First-principles data

HSE predicts that ErK$_{3}$O$_{6}$Sm$_{2}$ (C2/m) (remark: 4f levels left out) has a calculated min. direct gap of 5.47 eV.

r²SCAN gives CdGe$_{2}$Na$_{2}$S$_{6}$ (Cc) a calculated min. direct gap of 2.80 eV.

HSE gives O$_{8}$U$_{3}$ (Ama2) a calculated min. direct gap of 2.88 eV.

HSE gives Rb2ErTmSe4 (P2/m) (remark: 4f levels left out) a calculated min. direct gap of 2.74 eV.

HSE gives Na3MnV3S8 (R-3m) a calculated min. direct gap of 0.90 eV.

HSE gives CdO (I4/m) a calculated min. direct gap of 1.61 eV and a calculated fundamental gap including spin–orbit effects of 1.58 eV. In experiments on CdO (Fm-3m), the optical gap is 2.2 eV. In experiments on CdO (rocksalt, Fm-3m), the smallest direct gap is 2.3 eV (optical band gap).

HSE predicts that BiNSr$_{4}$Te (Cmcm) has a calculated min. direct gap of 1.39 eV, a calculated fundamental gap including spin–orbit effects of 0.81 eV and a calculated lowest direct energy gap with spin–orbit effects of 1.18 eV.

r2SCAN+rVV10 predicts that ClI$_{5}$NpRb$_{2}$ (I4mm) has a calculated min. direct gap of 1.44 eV.